Calculated properties

Task: estimate the r2SCAN+SOC result for TiIrGe [Pnma] (r2SCAN structure, axes b < a < c).
Answer: ballistic conductance per unit area across the (111) plane 0.394 ×10¹⁵ S/m²

Q: What does LAK give for ZrAu4 [Pnma] (r2SCAN structure, axes b < a < c)?
A: The ballistic conductance per unit area across the (001) plane is 0.338 ×10¹⁵ S/m², the ballistic conductance per unit area across the (100) plane is 0.316 ×10¹⁵ S/m², the ballistic conductance per unit area across the (010) plane is 0.406 ×10¹⁵ S/m², the ballistic conductance per unit area across the (110) plane is 0.374 ×10¹⁵ S/m², the ballistic conductance per unit area across the (101) plane is 0.316 ×10¹⁵ S/m² and the ballistic conductance per unit area across the (011) plane is 0.396 ×10¹⁵ S/m².